crystal & space group & case & experimental value & functional & remark & result \\
\hline
180° wall with an (010) wall plane in the polar o-phase (Pca2_1) of Hf0.929La0.036Ta0.036O2 & - & tetragonal mode changing sign across the wall, no offset between polar layers, locally Pbca, one random occupation of a 168-site cell & - & r²SCAN+rVV10 & - & a-axis length of the single-domain crystal 5.245 angstrom; lattice constant b (of a single domain) 5.043 Å; c (single domain) 5.061 angstrom \\
wurtzite AlN with Sc on 50% of the cation sites & - & (0001) film at -1% biaxial strain, one quasi-random Al24Sc24N48 cell, uniform polarization reversal through the layered hexagonal structure & - & HSE06 on r²SCAN+rVV10 geometries & - & theoretical electronic band gap (at the transition state) 2.0 eV \\
bixbyite In2O3 & Ia-3 & interstitial He, in the lowest form on its migration path & - & GGA-PBEsol & not checked against measurements & relaxation volume in charge state 0 2.4 Å3 \\
bare Si(100) p(2×2) surface with tilted dimers & - & surface Si atom (bonded to 3 Si, and to N of the adsorbate; 0.4 Å below the adsorbate-free surface's top heavy atom) beside the adsorbed product of the step Hf(NEtMe)4 → Hf(NEtMe)3* + NEtMe*, adsorbed at an areal density of 0.85/nm² & - & PBEsol ΔSCF on r²SCAN+rVV10 geometries & its lab check passed, but had no case like this; the product may have lower forms & Si 2p3/2 binding energy (referenced to the vacuum level of the adsorbate-free surface, calibrated to one measured line) 104.96 eV; ΔBE(Si 2p3/2) vs. the substrate peak 0.62 eV \\
amorphous mixed oxide of indium, gallium and zinc in the atomic proportions 1:3:2 & - & Ga atom (bonded to 4 O; 3.83 Å from the defect) at an O vacancy (charge 0; the missing O was bonded to 2 In, 1 Ga and 1 Zn; nearest metals In at 1.4 Å, Ga at 1.6 Å, In at 2.5 Å, Zn at 2.6 Å and Ga at 3.7 Å) & - & HSE06 on r²SCAN geometries & such values missed their lab check; a learned potential made the glass & ⁷¹Ga quadrupolar coupling constant C_Q 18.6 MHz \\
gas-phase reaction AsH2(NCO) → AsH + HNCO & - & - & - & ωB97M(2)//PBE0-D3(BJ) & not checked against measurements; the products need a change of spin & one-step activation enthalpy at 298 K 218.1 kJ/mol \\
bare Ru(0001) slab & - & tetrakis(dimethylamido)hafnium adsorbed on a full inhibitor layer of hexanethiol (bound by HexSH → C6H13S* + ½ H2; 5.7 per nm²), less one molecule per cell,, 1.57 nm² supercell & - & r²SCAN+rVV10 & - & d_min(H_molecule–H_inhibitor) 2.17 angstrom; height of the precursor Hf atom above the topmost heavy atom of the undisturbed layer 2.3 angstrom; net molecular charge in the adsorbed state (Bader partitioning) 0.01 e \\
α-aluminium oxide & R-3c, No. 167 & interstitial H atom neighboring a F-on-O substitution, charge -1, spin 1/2, about C1 symmetry, nucleus: F with 2 Al at 1.82 to 1.95 Å and 1 H at 2.00 Å, part of the defect, 2.87 Å from the atom with the most spin & - & HSE & this charge is never the stable one; in a test radical the isotropic part was over 25% off the all-electron value & smallest-magnitude principal value of the ¹⁹F hyperfine tensor 237 MHz; intermediate-magnitude principal value of the ¹⁹F hyperfine tensor 243 MHz; largest-magnitude principal value of the ¹⁹F hyperfine tensor 504 MHz; core-polarisation correction to a_iso(¹⁹F) -53.3 MHz \\
amorphous indium-zinc oxide (2:1 In:Zn) & - & Zn atom (neighbours O at 1.92, 1.97 and 2.07 Å; nearest metal Zn at 2.70 Å; 1.84 Å from the defect) at an O vacancy (charge +1; the missing O was bonded to 1 In and 2 Zn; nearest metals Zn at 1.8 Å, In at 2.1 Å, Zn at 2.5 Å, In at 3.5 Å and In at 3.5 Å) & - & r²SCAN & a learned potential made the glass; this form is never the stable one in HSE06 & atomic s spin population ρs in the PAW sphere 0.039 electrons; p component of the local spin magnetization in the PAW sphere 0.053 electrons; d spin density integrated over the atom's PAW sphere 0.011 electrons \\
AlI3* on Al-terminated Al3Ti(110) & - & - & - & detailed balance with unit sticking on RPBE//rev-vdW-DF2 & the same calculation in rev-vdW-DF2 missed its lab check on binding energies; some starts fell apart, so it may be short-lived & log10(kd/s⁻¹) for desorption at 200 °C 3.3; log10(kd/s⁻¹) for desorption at 300 °C 5.7; log10(kd/s⁻¹) for desorption at 400 °C 7.3 \\
V2N (divanadium nitride) & P-31m, No. 162 & - & formation enthalpy = -264.5 kJ/mol (298 K) & RPBE on rescaled r²SCAN geometries & - & E_form -0.8 eV/atom \\
Ta/1H-TaS2 monolayer with one upper-face S monovacancy (one Ta atom, no substrate) & - & at its adsorption site for approach from above & - & rev-vdW-DF2 & - & Ta Bader charge 0.72 e; m_Hirshfeld(Ta) 0.00 μ_B; total magnetization 0 μ_B; distance of closest approach between Ta and S atoms 2.38 angstrom; shortest Ta-Ta distance 2.67 angstrom \\
gaseous SeHMe & - & - & - & PBE0-D3(BJ) & - & d_Se-H (central atom-ligand bond) 1.466 angstrom; d_Se-C (central atom-ligand bond) 1.948 angstrom; intrinsic atomic orbital charge on the central Se -0.02 e; q_Bader(Se), central atom 0.17 e \\
reaction Rh(Cp)* + H* → Rh* + CpH* on Si-terminated MnP-type RhSi(011) (axes b < a < c) & - & - & - & harmonic transition-state theory on RPBE//rev-vdW-DF2 & the path may rise further; only an estimate, as no saddle converged & log10(kf/s⁻¹) at 200 °C, per site at unit coverages -13.9; log10(kf/s⁻¹) at 300 °C, per site at unit coverages -9.3; log10(kf/s⁻¹) at 400 °C, per site at unit coverages -6.1; 300 °C reverse rate constant per site at unit coverages, log10(k/s⁻¹) 3.7 \\
unmodified tungsten (110) & - & ordered monolayer of the carboxylic acid C11H5F17O2 (R-COOH → RCOO* + ½ H2, R = 1H,1H,2H,2H-perfluorodecyl), areal density 2.36 nm⁻², 1-molecule supercell & - & rev-vdW-DF2 & this kind of calculation missed its lab check; such tilts were far too large & off-normal tilt of the molecular chains 55 ° \\
Mo(C2H4)⁻ formation from gaseous Mo(C2H4)(CO) by electron-induced dipolar dissociation with loss of CO⁺ & - & - & - & CCSD(T)//ωB97X-D3(BJ) & not checked against measurements; a ground state's spin is unsure & thermodynamic energy threshold E_thr at 0 K 14.50 eV \\
gas-phase reaction BiMe2(SiH3) → BiMe2 + SiH3 & - & - & - & a collision-limit estimate on PBE0-D3(BJ) & not checked against measurements & log10 of an upper bound on the high-pressure rate constant in s⁻¹ at 200 °C -6.2; log10 of an upper bound on the high-pressure rate constant in s⁻¹ at 300 °C -2.0; log10 of an upper bound on the high-pressure rate constant in s⁻¹ at 400 °C 0.9 \\
wurtzite CoO(0001) with 5.7 bridging OH per nm² (a model of native cobalt oxide) & - & reaction BuSH → SBu* + H* (by S-H scission; BuSH = butanethiol), 1.40 nm² supercell & - & rev-vdW-DF2//r²SCAN+rVV10 & r2SCAN+rVV10 missed its lab check on barriers; a lower path may exist; an unconfirmed saddle; this method nearly closes the oxide's gap & ETS relative to the separated reactants -0.75 eV \\
LuPdIn & P-62m, No. 189 & (10-10) single crystal, transport along [0001], fully diffuse surface scattering (p = 0) & - & r²SCAN + a Boltzmann size-effect model & not checked against measurements; its bulk resistivity comes from a calculation that missed its lab check; the phonons aren't converged & resistivity of a 5 nm wide square wire at 295 K 32.6 uOhm cm; resistivity of a 10 nm wide square wire at 295 K 28.8 uOhm cm; resistivity of a 20 nm wide square wire at 295 K 27.0 uOhm cm \\
CoH(CO)3⁻(g) → Co(CO)3(g) + H⁻(g) & - & - & - & ωB97M-V//ωB97X-D3(BJ) & not checked against measurements; unsure, as CCSD(T) disagrees; the double hybrid and the other functionals disagree & energy of dissociation at 0 K 3.02 eV \\
oxygen interstitial in melt-quenched amorphous InGaZnO4 (270 K/ps) & - & charge -1, with O bonded to Ga at 1.87 Å, Zn at 1.99 Å, In at 2.25 Å & - & r²SCAN & a learned potential made the glass & net atomic charge of that O from Bader analysis -1.16 e \\
NbH3Cp adsorbed on Si-terminated NbSi2(10-12) & - & - & - & optB88-vdW//rev-vdW-DF2 & the same calculation in rev-vdW-DF2 missed its lab check; the surface itself rearranges & ΔEf (vs. Nb(s), CH4(g), H2(g)) 2.86 eV \\
Ge dangling bond back-bonded to three Ge atoms near the GeO2/Ge(001) interface & - & 0.9 Å into the Ge from interface 1, total charge 0, reaction: Ge-H + HF → Ge-F + H2 & - & HISS & one path at one site in one model; may include a change elsewhere in the stack; not checked against measurements & barrier for the forward reaction 1.88 eV; reverse activation energy 1.59 eV; ΔE_rxn 0.29 eV \\
4H-carborundum & - & B-on-C substitution neighboring a B-on-C substitution, lowest-energy configuration for each charge state & - & DD-r²SCAN & not checked against measurements & lowest eigenvalue of the elastic dipole tensor in charge state 0 (positive for lattice expansion) -6.2 eV; middle principal value of the elastic dipole tensor Pij at q = 0 (positive = expands the crystal) 21.7 eV; largest principal value of the elastic dipole tensor in charge state 0 (positive for lattice expansion) 23.0 eV \\